With rev-vdW-DF2, we obtain for Sn_3 on the (101) face of α-cristobalite SiO2, single silanol number 4.9 OH/nm² (lowest-energy structure found, unreacted with the surface) (remark: the same calculation in r2SCAN+rVV10 missed its lab check; the flat form isn't level) a cluster binding energy per atom vs. separated adatoms on the surface (positive = bound) of 1.37 eV and an E_detach (one atom to an isolated adatom) of 2.35 eV.

Calculations on a 2-atom Au cluster on Mo(110) (lowest form found, unreacted with the surface) with RPBE (remark: the same calculation in r2SCAN+rVV10 missed its lab check) yield a cluster binding energy per atom vs. separated adatoms on the surface (positive = bound) of -0.01 eV, an E_detach (one atom to an isolated adatom) of -0.02 eV, an energy per atom relative to the bulk metal of -0.68 eV and an average energy per atom needed to remove all atoms of the cluster from the surface to vacuum as free atoms of 3.14 eV.

Calculations on a 3-atom Ti cluster on bare ZrN(100) (lowest form found, unreacted with the surface) with r²SCAN+rVV10 (remark: this method missed its lab check) yield a cluster binding energy per atom vs. separated adatoms on the surface (positive = bound) of 0.67 eV, an E_detach (one atom to an isolated adatom) of 1.00 eV, an energy per atom relative to the bulk metal of 1.05 eV and an average energy per atom needed to remove all atoms of the cluster from the surface to vacuum as free atoms of 3.83 eV.

Calculations on ZnO(10-10)-supported Rh_6 (clean surface, wurtzite phase) (lowest-energy structure found, unreacted with the surface) with HSE06+D3(BJ)//r²SCAN+rVV10 (remark: the same calculation in r2SCAN+rVV10 missed its lab check; rests on an intact structure that is metastable against reacting with the surface; the program warned about an electronic state) yield a cluster binding energy per atom vs. separated adatoms on the surface (positive = bound) of 1.19 eV, an average energy per atom needed to remove all atoms of the cluster from the surface to vacuum as free atoms of 3.18 eV and a reaction energy for dissociation into adsorbed fragments of 4 and 2 atoms of 1.57 eV.

With RPBE, we obtain for cluster of 3 Ag atoms on Cu(111) (lowest-energy structure found, unreacted with the surface) (remark: the same calculation in r2SCAN+rVV10 missed its lab check) a cluster binding energy per atom vs. separated adatoms on the surface (positive = bound) of 0.00 eV, an E_detach (one atom to an isolated adatom) of 0.00 eV, an energy per atom relative to the bulk metal of 0.17 eV and an average energy per atom needed to remove all atoms of the cluster from the surface to vacuum as free atoms of 1.85 eV.

Calculations on a 3-atom Ru cluster on bare TaC(100) (lowest form found, unreacted with the surface) with r²SCAN+rVV10 (remark: this method missed its lab check) yield a cluster binding energy per atom vs. separated adatoms on the surface (positive = bound) of 0.68 eV, an E_detach (one atom to an isolated adatom) of 1.01 eV, an energy per atom relative to the bulk metal of 1.38 eV and an average energy per atom needed to remove all atoms of the cluster from the surface to vacuum as free atoms of 5.29 eV.

Calculations on Ru_4 cluster on 1L-MoS2 (lowest-energy structure found, unreacted with the surface) with rev-vdW-DF2 (remark: the same calculation in r2SCAN+rVV10 missed its lab check) yield a cluster binding energy per atom vs. separated adatoms on the surface (positive = bound) of 1.27 eV, an E_detach (one atom to an isolated adatom) of 1.98 eV, an energy per atom relative to the bulk metal of 2.70 eV and an average energy per atom needed to remove all atoms of the cluster from the surface to vacuum as free atoms of 4.46 eV.

Calculations on Sn4 cluster adsorbed on clean alpha-Al2O3(0001) (lowest-energy structure found, unreacted with the surface) with HSE06+D3(BJ)//r²SCAN+rVV10 (remark: the same calculation in r2SCAN+rVV10 missed its lab check; the flat form isn't level) yield a cluster binding energy per atom vs. separated adatoms on the surface (positive = bound) of 1.14 eV, an average energy per atom needed to remove all atoms of the cluster from the surface to vacuum as free atoms of 3.06 eV and a reaction energy for dissociation into adsorbed fragments of 2 and 2 atoms of 2.31 eV.